DFT results

r2SCAN gives orthorhombic Zn2Cd2STe3 (No. 35) a formation energy of -0.60 eV per atom.

PBEsol predicts that a neutral V_Zn center (site 1 of 2) in rhombohedral Hg2Zn2Se3Te (No. 160) (pure-element reservoirs, 32-atom supercell) (remark: doubtful) has a formation energy of 2.10 eV.